rev-vdW-DF2 predicts that PbSnI$_4$ (space group R$\bar{3}$m) (+0.5% equibiaxial strain in (0001)) has a calculated energy gap of 1.86 eV.
optB88-vdW predicts that NaCl-type TlI has a VRH shear modulus G of 6.59 GPa, an E$_{VRH}$ of 17.54 GPa, a relative energy E$_{rel}$ (reference: Cmcm structure) of 1.22 meV atom⁻¹ and a Poisson's ratio ν$_H$ in the Hill approximation of 0.330.
HSE06@PBE predicts that In$_2$Al$_2$SbAs$_3$ (space group Pm) has a calculated energy gap of 1.15 eV.
AM05 gives MgPb$_2$TeO$_6$ (space group Fm$\bar{3}$m) (+0.75% equibiaxial strain in (001)) an electron effective mass m* of 0.47 mₑ.
LDA gives In4Se3S (space group P3m1) a lowest optical phonon frequency at Γ (imaginary shown as negative) of 21.83 cm-1.
PBE predicts that an atomically thin sheet of HfVS$_2$Se$_2$ has an avg. NN distance r$_{NN}$ of 2.479 angstrom, a thickness d from the bottommost to the topmost atom of 3.171 angstrom, an a-axis lattice constant of 3.514 angstrom, a lattice constant b of 6.114 angstrom and an average nearest-neighbor distance at the 6-coordinate V site of 2.501 angstrom.
PBE+D3(BJ) gives O1-NiO$_2$ (space group P$\bar{3}$m1) (ε$_{biax}$ = +1.5% in the (0001) plane, all other strains zero) (remark: doubtful) a static relative permittivity of 16.4.
r2SCAN gives BiAlO$_3$ (space group R32) a calculated energy gap of 1.50 eV.
LDA gives VSnTe$_4$ (space group P3m1) (ferromagnetic (10$\bar{1}$0) sheets with alternating magnetization) a net magnetization of 0.00 μ_B/atom.
r2SCAN gives BaTiTe$_3$ (space group P6$_3$/mmc) a mass density of 5.786 g/cm3, an avg. NN distance r$_{NN}$ of 2.990 angstrom, an a-axis lattice constant of 7.687 angstrom, a cell length c of 6.370 angstrom and an average nearest-neighbor distance at the 2-coordinate Te site of 2.777 angstrom.
SevenNet-l3i5 (machine-learned potential) predicts that Hg2MgSeTe2 (space group I-4m2) has an elastic stiffness coefficient c$_{44}$ of 17.83 GPa.
PBEsol gives KCdAs (space group P4/nmm) a calculated energy gap of 0.17 eV.